HSE06+D3(BJ) gives V2MoTe6 (C2/m) (+1.5% uniaxial strain along [100]) a volume of 22.8 Å3/atom.
PBEsol predicts that Sn₂Si₂CGe₃ (Cmm2) has a volume of 21.1 Å3/atom.
PET-MAD-S 1.6 (machine-learned potential) gives W₄TiSi₃C₈ (P3m1) a volume of 11.8 Å3/atom.
SCAN0 predicts that Ga₄As₃Bi (P4̄3m) has a volume of 24.3 Å3/atom.
PET-MAD-S 1.6 (machine-learned potential) gives rubidium potassium silver telluride (RbKAg₂Te₂) (P3̄m1) a volume of 33.0 Å3/atom.
SevenNet-0 (machine-learned potential) predicts that FePtPd3Ni3 (Pmm2) has a volume of 13.4 Å3/atom.
SCAN gives lead bismuth tantalum oxide (Pb₂BiTaO₆) (C2/m) a volume of 14.9 Å3/atom.
GFN1-xTB (tight binding) gives Nb₁₅Co intermetallic (Cmmm) (+0.8% uniaxial strain parallel to [010]) a volume of 18.5 Å3/atom.
r2SCAN predicts that magnesium iron tantalum oxide (MgFe₂TaO₆) (R3) (remark: not the ground state) has a volume of 10.7 Å3/atom.
PET-OMat-S (machine-learned potential) gives copper tungsten silicide (Cu₅WSi₄) (P4/mmm) a volume of 13.1 Å3/atom.
HSE06 gives lanthanum rhodium iron antimonide (La₂Rh₄FeSb₃) (P4̄m2) a volume of 20.7 Å3/atom.
MACE-MPA-0 (machine-learned potential) predicts that HfZrPt₂Pd₄ intermetallic (P4/mmm) ((110) in-plane biaxial strain of +0.8%) has a volume of 16.5 Å3/atom.
r2SCAN gives SrSiV₂O₈ (P3̄m1) a volume of 13.4 Å3/atom.
vdW-DF2 predicts that Ba₄GeTeIBr (Imma) (Imma ordering, 50% unlike pairs) has a volume of 45.8 Å3/atom.
r2SCAN gives CoPtNi₃Al₅ intermetallic (I4/mmm) a volume of 12.3 Å3/atom.
r2SCAN predicts that V₅Ir intermetallic (Cmmm) ((100) in-plane biaxial strain of -1.5%) has a volume of 13.1 Å3/atom.